Computed values

Calculations on a substitutional Ag impurity at the Hf site in HZO (HfZrO<sub>4</sub>) (space group P-1) (an ordered alloy, in the growth that favours it most, with chemical potentials relative to the elements of 0 eV for Ag and -9.21 eV for Hf) with r²SCAN with HSE06 band edges (remark: not checked against measurements) yield a defect formation energy at the valence band maximum (q = +1) of 2.97 eV, a defect formation energy at the valence band maximum (q = 0) of 4.21 eV, a defect formation energy at the valence band maximum (q = -1) of 5.31 eV, a defect formation energy at the valence band maximum (q = -2) of 7.54 eV, a defect formation energy at the valence band maximum (q = -3) of 10.50 eV and a defect formation energy with E<sub>F</sub> halfway between the VBM and CBM of 2.17 eV.
Calculations on N in an interstitial position in orthorhombic PZO (PbZrO<sub>3</sub>) (space group Pbam) (in the growth that favours it most, with chemical potentials relative to the elements of -1.03 eV for N) with r²SCAN with HSE06 band edges (remark: a lower state may be missing; the guest may have taken a host atom's site; not checked against measurements) yield a defect formation energy at the valence band maximum (q = -3) of 10.98 eV.
Calculations on Co on Mo's site in 2H-MoSe2 (space group P63/mmc) (in the growth that favours it most, with chemical potentials relative to the elements of -0.26 eV for Co and -1.39 eV for Mo) with r²SCAN+rVV10 with HSE06 band edges (remark: not checked against measurements) yield a defect formation energy at the valence band maximum (q = +1) of 2.14 eV, a defect formation energy at the valence band maximum (q = 0) of 2.40 eV, a defect formation energy at the valence band maximum (q = -1) of 3.08 eV, a defect formation energy at the valence band maximum (q = -2) of 4.15 eV and a defect formation energy with E<sub>F</sub> halfway between the VBM and CBM of 2.39 eV.
Calculations on a substitutional Ir impurity at the La site in hexagonal lanthana (in the growth that favours it most, with chemical potentials relative to the elements of 0 eV for Ir and -6.75 eV for La) with r²SCAN with HSE06 band edges (remark: not checked against measurements) yield a defect formation energy at the valence band maximum (q = -2) of 7.73 eV, a defect formation energy at the valence band maximum (q = -3) of 12.09 eV and a defect formation energy with E<sub>F</sub> halfway between the VBM and CBM of 1.98 eV.
With r²SCAN with HSE06 band edges, we obtain for interstitial Pd in ferroelectric LiNbO3 (space group R3c) (in the growth that favours it most, with chemical potentials relative to the elements of 0 eV for Pd) (remark: a lower state may be missing; an unsure finite-size correction; the guest may have taken a host atom's site; not checked against measurements) a defect formation energy at the valence band maximum (q = +4) of -8.22 eV.
With r²SCAN with HSE06 band edges, we obtain for a substitutional Sr impurity at the Ga site in cubic Ga<sub>3</sub>AlP<sub>4</sub> (space group P-43m) (an ordered alloy, in the growth that favours it most, with chemical potentials relative to the elements of -2.39 eV for Sr and -0.81 eV for Ga) (remark: not converged with the cell's size; not checked against measurements) a defect formation energy at the valence band maximum (q = +1) of 3.46 eV, a defect formation energy at the valence band maximum (q = 0) of 3.50 eV, a defect formation energy at the valence band maximum (q = -1) of 4.17 eV and a defect formation energy with E<sub>F</sub> halfway between the VBM and CBM of 3.03 eV.
With r²SCAN with HSE06 band edges, we obtain for a substitutional Fe impurity at the In site in cubic InAl<sub>3</sub>As<sub>4</sub> (space group P-43m) (an ordered alloy, in the growth that favours it most, with chemical potentials relative to the elements of 0 eV for Fe and -0.56 eV for In) (remark: the defect may not keep this charge in a larger cell; not checked against measurements) a defect formation energy at the valence band maximum (q = +2) of 1.70 eV.
Calculations on interstitial C in rhombohedral YOF (space group R-3m) (in the growth that favours it most, with chemical potentials relative to the elements of 0 eV for C) with r²SCAN with HSE06 band edges (remark: a lower state may be missing; not checked against measurements) yield a defect formation energy at the valence band maximum (q = -1) of 10.08 eV, a defect formation energy at the valence band maximum (q = -2) of 14.41 eV and a defect formation energy at the valence band maximum (q = -3) of 20.37 eV.
Calculations on a substitutional W impurity at the B site in monoclinic Al<sub>7</sub>BN<sub>8</sub> (space group Cm) (an ordered alloy, with the pure elements as reservoirs) with HSE (remark: not converged with the cell's size; a hybrid suits this metal reservoir poorly; not checked against measurements) yield a defect formation energy at the valence band maximum (q = -3) of 17.31 eV.
Calculations on a substitutional Pt impurity at the La site in rhombohedral LAO (in the growth that favours it most, with chemical potentials relative to the elements of 0 eV for Pt and -8.13 eV for La) with r²SCAN with HSE06 band edges (remark: not checked against measurements) yield a defect formation energy at the valence band maximum (q = -3) of 13.07 eV and a defect formation energy with E<sub>F</sub> halfway between the VBM and CBM of 3.03 eV.
Calculations on a substitutional Bi impurity at the Sr site in cubic STO (space group Pm-3m) (in the growth that favours it most, with chemical potentials relative to the elements of 0 eV for Bi and -4.97 eV for Sr) with r²SCAN with HSE06 band edges (remark: not checked against measurements) yield a defect formation energy at the valence band maximum (q = +1) of -2.29 eV and a defect formation energy with E<sub>F</sub> halfway between the VBM and CBM of -0.62 eV.
Calculations on Co in an interstitial position in cubic yttria (in the growth that favours it most, with chemical potentials relative to the elements of 0 eV for Co) with r²SCAN with HSE06 band edges (remark: a lower state may be missing; an unsure finite-size correction; not checked against measurements) yield a defect formation energy at the valence band maximum (q = +4) of -4.63 eV and a defect formation energy at the valence band maximum (q = +3) of -4.32 eV.
With r²SCAN+rVV10 with HSE06 band edges, we obtain for a substitutional Br impurity at the S site in stibnite antimony sulfide (space group Pnma) (on the 4c site with 3 Sb neighbours at a mean 2.75 Å, in the growth that favours it most, with chemical potentials relative to the elements of -1.08 eV for Br and -0.53 eV for S) (remark: not checked against measurements) a defect formation energy at the valence band maximum (q = +1) of -0.70 eV, a defect formation energy at the valence band maximum (q = -1) of 2.18 eV and a defect formation energy with E<sub>F</sub> halfway between the VBM and CBM of 0.22 eV.
Calculations on a substitutional Pt impurity at the In site in tetragonal InAlP<sub>2</sub> (space group P-4m2) (in the growth that favours it most, with chemical potentials relative to the elements of -1.34 eV for Pt and -0.24 eV for In) with r²SCAN with HSE06 band edges (remark: the defect may not keep this charge in a larger cell; not checked against measurements) yield a defect formation energy at the valence band maximum (q = +3) of 2.76 eV.
Calculations on a substitutional Ga impurity at the Sn site in tetragonal zinc orthostannate (Zn<sub>2</sub>SnO<sub>4</sub>) (space group P4<sub>1</sub>22) (in the growth that favours it most, with chemical potentials relative to the elements of -3.76 eV for Ga and -3.41 eV for Sn) with r²SCAN with HSE06 band edges (remark: not checked against measurements) yield a defect formation energy at the valence band maximum (q = +1) of 1.29 eV, a defect formation energy at the valence band maximum (q = 0) of 1.66 eV, a defect formation energy at the valence band maximum (q = -1) of 2.86 eV and a defect formation energy with E<sub>F</sub> halfway between the VBM and CBM of 1.22 eV.
With r²SCAN+rVV10 with HSE06 band edges, we obtain for Mn in an interstitial position in hexagonal molybdenum ditelluride (in the growth that favours it most, with chemical potentials relative to the elements of -0.9 eV for Mn) (remark: a lower state may be missing; the defect may not keep this charge in a larger cell; not checked against measurements) a defect formation energy at the valence band maximum (q = +3) of 2.33 eV.
Calculations on a substitutional Na impurity at the Mg site in tetragonal MgZnSe<sub>2</sub> (space group P-4m2) (an ordered alloy, in the growth that favours it most, with chemical potentials relative to the elements of -1.92 eV for Na and -2.87 eV for Mg) with r²SCAN+rVV10 with HSE06 band edges (remark: not checked against measurements) yield a defect formation energy at the valence band maximum (q = +1) of 1.25 eV, a defect formation energy at the valence band maximum (q = -1) of 2.05 eV and a defect formation energy with E<sub>F</sub> halfway between the VBM and CBM of 0.58 eV.
Calculations on a substitutional Si impurity at the Se site in orthorhombic germanium selenide (with the pure elements as reservoirs) with HSE (remark: not checked against measurements) yield a defect formation energy at the valence band maximum (q = +2) of 1.98 eV.
With HSE, we obtain for a substitutional P impurity at the Al site in monoclinic InAl<sub>7</sub>N<sub>8</sub> (space group Cm) (an ordered alloy, on the 2a site with 4 N neighbours at a mean 1.91 Å, with the pure elements as reservoirs) (remark: not checked against measurements) a defect formation energy at the valence band maximum (q = -2) of 13.98 eV.
Calculations on a substitutional Cl impurity at the Te site in cadmium telluride (CdTe) (in the growth that favours it most, with chemical potentials relative to the elements of -2.14 eV for Cl and -1.03 eV for Te) with r²SCAN+rVV10 with HSE06 band edges (remark: not checked against measurements) yield a defect formation energy at the valence band maximum (q = +1) of -0.34 eV, a defect formation energy at the valence band maximum (q = -1) of 2.88 eV and a defect formation energy with E<sub>F</sub> halfway between the VBM and CBM of 0.44 eV.
Calculations on a substitutional B impurity at the Se site in cristobalite-like germanium diselenide (space group I-42d) (in the growth that favours it most, with chemical potentials relative to the elements of -0.11 eV for B and -0.42 eV for Se) with r²SCAN+rVV10 with HSE06 band edges + a hydrogenic model with r²SCAN's band mass (remark: not checked against measurements) yield a defect formation energy at the valence band maximum (q = 0) of 3.59 eV.
With r²SCAN with HSE06 band edges, we obtain for a substitutional Pd impurity at the Al site in zinc-blende aluminum phosphide (space group F-43m) (in the growth that favours it most, with chemical potentials relative to the elements of -0.74 eV for Pd and -1.12 eV for Al) (remark: an unsure finite-size correction; not checked against measurements) a defect formation energy at the valence band maximum (q = -3) of 8.79 eV.
Calculations on a substitutional W impurity at the Hf site in tetragonal hafnium silicate (HfSiO<sub>4</sub>) (space group I4<sub>1</sub>/amd) (with the pure elements as reservoirs) with HSE (remark: a hybrid suits this metal reservoir poorly; not checked against measurements) yield a defect formation energy at the valence band maximum (q = -4) of 32.56 eV.
With r²SCAN with HSE06 band edges, we obtain for a substitutional Re impurity at the Zr site in monoclinic zirconium dioxide (in the growth that favours it most, with chemical potentials relative to the elements of 0 eV for Re and -6.31 eV for Zr) (remark: not checked against measurements) a defect formation energy at the valence band maximum (q = -2) of 10.65 eV.
Calculations on a substitutional Be impurity at the Ce site in cubic cerium dioxide (in the growth that favours it most, with chemical potentials relative to the elements of -4.85 eV for Be and -8.97 eV for Ce) with r²SCAN with HSE06 band edges (remark: not checked against measurements) yield a defect formation energy at the valence band maximum (q = -2) of 8.23 eV and a defect formation energy with E<sub>F</sub> halfway between the VBM and CBM of 4.60 eV.
Calculations on a substitutional F impurity at the S site in triclinic Ge<sub>4</sub>SeS<sub>3</sub> (space group P-1) (an ordered alloy, on the 2i site with 3 Ge neighbours at a mean 2.44 Å, in the growth that favours it most, with chemical potentials relative to the elements of -3.34 eV for F and -0.6 eV for S) with r²SCAN+rVV10 with HSE06 band edges (remark: not checked against measurements) yield a defect formation energy at the valence band maximum (q = +1) of 0.63 eV, a defect formation energy at the valence band maximum (q = 0) of 1.67 eV, a defect formation energy at the valence band maximum (q = -1) of 2.44 eV and a defect formation energy with E<sub>F</sub> halfway between the VBM and CBM of 1.44 eV.
With HSE, we obtain for interstitial As in Si2CN4 (space group Aea2) (with the pure elements as reservoirs) (remark: a lower state may be missing; not checked against measurements) a defect formation energy at the valence band maximum (q = +3) of -0.46 eV and a defect formation energy at the valence band maximum (q = +2) of 0.28 eV.
Calculations on Ar in an interstitial position in cubic Mg<sub>3</sub>CdTe<sub>4</sub> (space group P-43m) (an ordered alloy, in the growth that favours it most, with chemical potentials relative to the elements of 0 eV for Ar) with r²SCAN+rVV10 with HSE06 band edges (remark: a lower state may be missing; not checked against measurements) yield a defect formation energy at the valence band maximum (q = 0) of 1.68 eV, a defect formation energy at the valence band maximum (q = -1) of 4.92 eV, a defect formation energy at the valence band maximum (q = -2) of 7.81 eV and a defect formation energy with E<sub>F</sub> halfway between the VBM and CBM of 1.68 eV.
With r²SCAN with HSE06 band edges + a polaron self-interaction correction, we obtain for Na on Mg's site in MgZnO2 (space group Pmc21) (an ordered alloy, in the growth that favours it most, with chemical potentials relative to the elements of -1.72 eV for Na and -4.85 eV for Mg) (remark: the host itself is unstable; the chemical potentials are unsure; not checked against measurements) a defect formation energy at the valence band maximum (q = 0) of 1.59 eV.
With r²SCAN with HSE06 band edges + a hydrogenic model with r²SCAN's band mass, we obtain for a substitutional In impurity at the Mg site in cubic MgZn<sub>7</sub>Se<sub>8</sub> (space group F-43m) (an ordered alloy, in the growth that favours it most, with chemical potentials relative to the elements of 0 eV for In and -1.58 eV for Mg) (remark: not checked against measurements) a defect formation energy at the valence band maximum (q = 0) of 1.12 eV.
Calculations on B on Al's site in Al2SbAs (space group P-4m2) (an ordered alloy, in the growth that favours it most, with chemical potentials relative to the elements of -0.12 eV for B and -0.48 eV for Al) with r²SCAN+rVV10 with HSE06 band edges (remark: not checked against measurements) yield a defect formation energy at the valence band maximum (q = 0) of 1.78 eV and a defect formation energy with E<sub>F</sub> halfway between the VBM and CBM of 1.78 eV.
With HSE, we obtain for Sn on Se's site in orthorhombic Sb2Se3 (space group Pnma) (on the 4c site with 3 Sb neighbours at a mean 2.87 Å, with the pure elements as reservoirs) (remark: a lower state may be missing; not checked against measurements) a defect formation energy at the valence band maximum (q = -2) of 3.63 eV.